Calculations on Pb3ZnNb2O9 [Cm] with r2SCAN yield an electronic contribution to the dielectric constant from r2SCAN of 5.91.
Calculations on Cu2GeTeS2 [Imm2] with r2SCAN yield an electronic contribution to the dielectric constant from r2SCAN of 11.15.
With r2SCAN, we obtain for Cd4ZnSe5 [R3m] an electronic contribution to the dielectric constant from r2SCAN of 6.58.
Calculations on K8Pb3CdCl16 [C2/m] with r2SCAN yield an electronic contribution to the dielectric constant from r2SCAN of 2.85.
With r2SCAN, we obtain for Cu3Ta7O19 [P63/m] an electronic contribution to the dielectric constant from r2SCAN of 6.07.
With r2SCAN, we obtain for Tl2ZnGeTe4 [I-42m] an electronic contribution to the dielectric constant from r2SCAN of 11.59.
Calculations on MgCd3O4 [P-43m] with r2SCAN yield an electronic contribution to the dielectric constant from r2SCAN of 4.86.
Calculations on Ag2InAlSe4 [I-4] with r2SCAN yield an electronic contribution to the dielectric constant from r2SCAN of 6.98.
With r2SCAN, we obtain for Cu2BeSiTe4 [I-42m] an electronic contribution to the dielectric constant from r2SCAN of 10.72.
Calculations on K3Nd(PO4)2 [P21/m] with r2SCAN yield an electronic contribution to the dielectric constant from r2SCAN of 2.72.
With r2SCAN, we obtain for NaLaS2 [I41/amd] an electronic contribution to the dielectric constant from r2SCAN of 5.01.
Calculations on CuGaOSe [P21/c] with r2SCAN yield an electronic contribution to the dielectric constant from r2SCAN of 6.62.
Calculations on CsSnSe3 [P-1] with r2SCAN yield an electronic contribution to the dielectric constant from r2SCAN of 5.79.
With r2SCAN, we obtain for Mg8HgZn3Te12 [P1] an electronic contribution to the dielectric constant from r2SCAN of 5.97.
Calculations on Lu2CdS4 [Fd-3m] with r2SCAN yield an electronic contribution to the dielectric constant from r2SCAN of 5.65.
Calculations on Cd2GeSiP4 [I-4] with r2SCAN yield an electronic contribution to the dielectric constant from r2SCAN of 10.20.
Calculations on PbCuAsO4 [P-1] with r2SCAN yield an electronic contribution to the dielectric constant from r2SCAN of 4.29.
Calculations on ZnBeTe2 [I-42d] with r2SCAN yield an electronic contribution to the dielectric constant from r2SCAN of 7.39.
Calculations on WN2 [Fd-3m] with r2SCAN yield an electronic contribution to the dielectric constant from r2SCAN of 8.64.
With r2SCAN, we obtain for In5P3S3 [Pmm2] an electronic contribution to the dielectric constant from r2SCAN of 7.22.
Calculations on orthorhombic Bi2SiO5 [Cmc21] with r2SCAN yield an electronic contribution to the dielectric constant from r2SCAN of 4.60.
Calculations on ZrSe3 [P21/m] with r2SCAN yield an electronic contribution to the dielectric constant from r2SCAN of 9.30.
Calculations on Cd2Si2AsP3 [C2] with r2SCAN yield an electronic contribution to the dielectric constant from r2SCAN of 9.98.
With r2SCAN, we obtain for BaSr2(PO4)2 [R-3m] an electronic contribution to the dielectric constant from r2SCAN of 3.02.
Calculations on Na2TeO4 [Pbcn] with r2SCAN yield an electronic contribution to the dielectric constant from r2SCAN of 2.95.
Calculations on MgAl10O16 [Cm] with r2SCAN yield an electronic contribution to the dielectric constant from r2SCAN of 2.98.
Calculations on Cu2SiSe3 [Cc] with r2SCAN yield an electronic contribution to the dielectric constant from r2SCAN of 10.30.
Calculations on LiSb3O8 [C2/c] with r2SCAN yield an electronic contribution to the dielectric constant from r2SCAN of 4.02.
With r2SCAN, we obtain for CdAlPSe [R3m] an electronic contribution to the dielectric constant from r2SCAN of 6.98.
Calculations on stannite Cu2ZnGeS4 [I-42m] with r2SCAN yield an electronic contribution to the dielectric constant from r2SCAN of 7.80. Experiment gives Cu2ZnGeS4 (phase not stated) an electronic permittivity of 6.3 (Sellmeier extrapolation to infinite wavelength, spectroscopic ellipsometry).
With r2SCAN, we obtain for Ca4ZrN4 [P-1] an electronic contribution to the dielectric constant from r2SCAN of 5.53.
Calculations on pyrochlore Cd2Ta2O7 with r2SCAN yield an electronic contribution to the dielectric constant from r2SCAN of 5.15.